Crystal	Space group	System	Method	Remark	Result
hydroxylated (101) face of α-cristobalite SiO2 with 4.9 OH nm⁻² present as single silanols	-	band of the rock of CH3 bonded to C (mixed with the wag of CH2 bonded to C and Si; one mode per cell) at the reacting site after the step O-H* + Si(nPr)(OMe)3 → O-Si(nPr)(OMe)2* + MeOH, 1.6 nm² surface cell	rev-vdW-DF2	not checked against measurements; the product may have lower forms	infrared intensity (per cell, field normal to the surface) 0.5 km/mol
a-InGaZnO (In:Ga:Zn = 2:1:3)	-	H atom (of a hydroxyl; nearest O at 0.981 and 2.13 Å; its O has Zn at 2.06 Å (which has 4 O), In at 2.28 Å (5 O), In at 2.38 Å (5 O)) at interstitial H (charge +1; as a hydroxyl; nearest metals Zn at 2.4 Å, In at 2.7 Å, In at 2.7 Å, Zn at 2.9 Å and Zn at 3.0 Å)	HSE06 on r2SCAN geometries	such values missed their lab check, which had only other elements; a learned potential made the glass	quadrupole coupling C_Q of ²H 0.253 MHz; field-gradient asymmetry η 0.04
hexagonal SiC (4H, P6₃mc) containing 7.6×10²⁰ Tl atoms/cm³ in place of 1.56% of the C atoms	-	uncharged dopants in a regular array, each on a hexagonal site next to 4 silicon atoms, r2SCAN lattice as before doping, 3m symmetry at the dopant, SOC ignored	DFT (r2SCAN)	not checked against measurements; another form is close in energy, and other methods may prefer it; one dopant per cell can't show mixed charge states	number of free carriers per dopant in the host's bands 0.00
monoclinic hafnium(IV) oxide	-	nearest-neighbor Nb_Hf–V_O pair, charge -1, spin 1, on the O site with 4 Hf at a mean 2.20 Å, about C1 symmetry, nucleus: Hf with 6 O at 2.07 to 2.20 Å, 3.27 Å from the atom with the most spin	DD-PBE0 on HSE06 geometries	hardly checked against measurements for such a metal; the isotropic part lacks core polarization	isotropic ¹⁷⁷Hf hyperfine coupling a -9.82 MHz; axial ¹⁷⁷Hf hyperfine coupling b (A∥ = a + 2b) 1.17 MHz
zinc-blende ZnTe	-	Er_Zn defect, Δμ_i = 0 for all elements, relative to the elemental phases	hybrid DFT (HSE06)	the guest's 4f shell is frozen; not checked against measurements	formation energy with Fermi level in mid gap -0.59 eV; most stable charge with Fermi level in mid gap 1 e; formation energy with Fermi level at valence band top (charge +1) -1.75 eV; formation energy with Fermi level at valence band top (charge -1) 2.46 eV
bare CoSi2(111), ending in a Si-Co-Si trilayer	-	ordered monolayer of the thiol C4H10S (R-SH → RS* + ½ H2, R = butyl), areal density 3.28 nm⁻², 2-molecule supercell	rev-vdW-DF2	not checked against measurements	reaction energy per molecule (from the uncoated surface and the gas, negative if favourable) -1.69 eV; reaction energy per area (from the uncoated surface and the gas, negative if favourable) -5.5 eV/nm²; work function of the uncoated surface 5.32 eV
Mg3CdTe4	P-43m	P_Mg defect, ordered alloy	DD-RSH-CAM	-	zero phonon line (hole capture at charge 0) 1.83 eV; relaxation energy (hole capture at charge 0) 0.87 eV; mean phonon energy (hole capture at charge 0) 23 meV; lower bound on the Huang Rhys factor (hole capture at charge 0) 37.9; classical barrier to nonradiative capture (hole capture at charge 0) 0.26 eV; emission peak if radiative (hole capture at charge 0) 0.95 eV
TS(MoOCl3 + BCl3 → Mo(BCl2O)Cl4, gas-phase addition)	-	doublet (S = 1/2) path, step 1 of 2	ωB97X-D3(BJ)	-	magnitude of the imaginary frequency 207 cm-1; total Hirshfeld charge on the first reactant's atoms -0.01 e; net spin population on the first reactant's atoms 0.99
PtAl2	Fm-3m	fluorite-type structure, in tension along [210], other stresses relaxed	RPBE	the same calculation in r2SCAN missed its lab check; in r2SCAN an instability sets in before the peak	ideal tensile strength (first peak of the true stress) 22.7 GPa
(V_O + S) near the interface of amorphous SiO2 with overlying orthorhombic Hf0.5Zr0.5O2(100)	-	0.7 Å beyond interface 1, inside orthorhombic Hf0.5Zr0.5O2	hybrid DFT (HSE06)	one site in one model	net spin moment (charge state 0) 0.00 μB; length of the S atom's shortest bond, to Zr (charge state 0) 2.380 Å; intrinsic atomic orbital (IAO) charge of the S atom (charge state 0) -0.45 e
HfZrO4 (hafnium zirconate)	Pc	nearest-neighbor Al_Hf–Sc_Hf pair, ferroelectric orthorhombic phase with alternating (001) planes of Hf and Zr, q = -1, S = 1/2, near-C1 symmetry	r2SCAN on HSE06 geometries	this charge is never the stable one	net spin on all the Al atoms -0.01 electrons; net spin on all the Hf atoms 0.00 electrons; net spin on all the O atoms 1.02 electrons; net spin on all the Sc atoms 0.00 electrons; net spin on all the Zr atoms -0.01 electrons
the reaction Ni(CO)4* → Ni(CO)3* + CO* on Ni-terminated δ-Ni2Si(100) (axes b < a < c)	-	-	r2SCAN+rVV10//rev-vdW-DF2	the same calculation in rev-vdW-DF2 missed its lab check; it probably has a faster way to split; no saddle, as the path falls straight to the products; the top lies below the separated reactants or products	energy of the proposed path's top above the adsorbed reactant -0.06 eV; energy of the proposed path's top relative to the gas-phase reactant -2.28 eV
TiSi (titanium monosilicide)	Pnma	vacancy-assisted gold migration, on the Si site, paired with a V_Si, axes b < c < a	PBEsol on r2SCAN geometries	the same calculation in r2SCAN missed its lab check	activation energy of diffusion at a fixed vacancy concentration 2.94 eV
reactant complex (RC) of the protolysis InF3(g) + CH3SH(g) → In(CH3S)F2(g) + HF(g)	-	S = 0	ωB97X-D3(BJ)	-	H-F distance (bond that the reaction forms) 3.11 Å; H-F Mayer bond order (bond that the reaction forms) 0.00
neodymium-doped HfO2 in the polar Pca2_1 phase, Nd on 6.25% of cation sites with compensating V_O on 1.56% of O sites	-	(111) film, 0% biaxial strain, Hf30Nd2O63 SQS cell, homogeneous polarization switching via Pbcm with O crossing the cation planes	DFT (r2SCAN)	the same calculation in r2SCAN+rVV10 missed its lab check; real films switch at far lower fields	intrinsic coercive field from the path's steepest slope (forward) 19.0 MV/cm; intrinsic coercive field from the path's steepest slope (backward) 18.5 MV/cm
gas-phase protonolysis TS for MoI4 + H2O2 → Mo(OOH)I3 + HI	-	triplet channel	ωB97X-D3(BJ)	-	magnitude of the imaginary frequency 794 cm-1; total Hirshfeld charge on the first reactant's atoms -0.04 e; net spin population on the first reactant's atoms 1.96